Crystal & Space group & Theory & Asymmetry parameter η of the Mo EFG tensor & Mo NQCC (absolute value) [MHz] & Highest-frequency Mo NQR line [MHz] \\
\hline
lithium strontium molybdenum oxide LiSr$_{4}$Mo$_{3}$O$_{12}$ & Im$\bar{3}$m & r2SCAN+U & 0.00 & 4.87 & 1.46 \\